DFT results

a substrate-free brookite-type TiO2 film ((100) orientation, 6 cation layers) (reference cell for hkl: 9.2 × 5.4 × 5.1 Å, O → NH substitutions per face: 1 per 28 Å²) was studied in r²SCAN+rVV10 (remark: not checked against measurements), where its change from the bulk in the spacing between cation layers 1 and 2 (counted from the surface, mean of both faces) equals -3.3 %, its change from the bulk in the spacing between cation layers 2 and 3 (counted from the surface, mean of both faces) equals 0.0 % and its change from the bulk in the spacing between cation layers 3 and 4 (counted from the surface, mean of both faces) equals -0.9 %.